When substitutional Al on the Cd site at the Te-core 30° Shockley partial in cubic CdTe (cadmium telluride) (space group F-43m) (b = (1/6)⟨112⟩, line along ⟨110⟩, gliding on (111), most stable core structure found, 18.5 Å of dislocation line per defect) is calculated with r2SCAN (remark: this method missed its lab check in Si; includes the potential of a charged line, which depends on the cell), the segregation energy to the dislocation for charge state +1, sign chosen so that positive means attraction is 0.51 eV.

We ran optB88-vdW on rev-vdW-DF2 geometries on an ordered monolayer of the amine C4H11N (R-NH2 → RNH2*, R = butyl) on bare Pt(111) (3.75 molecules per nm², 1 per cell) (remark: not checked against measurements; noisy by about 0.05 eV) and found that its work function of the surface without the monolayer is 6.00 eV.

When the conversion of surface-bound N2H4 to surface-bound NH2NH and one H adatom on Ru(10-15) with acac preadsorbed at an areal density of 1.8 nm⁻² (1.69 nm² cell, acac: acetylacetonate) is calculated with harmonic transition-state theory on r²SCAN+rVV10//rev-vdW-DF2 (remark: the same calculation in rev-vdW-DF2 missed its lab check on clean surfaces' barriers), the base-10 logarithm of the forward reaction rate constant in s⁻¹ at 200 °C is 5.4, the base-10 logarithm of the forward reaction rate constant in s⁻¹ at 300 °C is 6.8, the base-10 logarithm of the forward reaction rate constant in s⁻¹ at 400 °C is 7.7 and the common logarithm of the rate constant of the back reaction in s⁻¹ per site, at 300 °C and unit coverages is 3.4.

When interstitial Si in 3C-silicon carbide (space group F-43m) (total magnetic moment 0 μB for q = +4 and 1 μB for q = +3) is calculated with HSE06 (remark: depends on the cell's size), the ΔQ (+4/+3) is 0.32 amu^½ Å and the maximum atomic displacement between charge states +4 and +3 is 0.02 angstrom.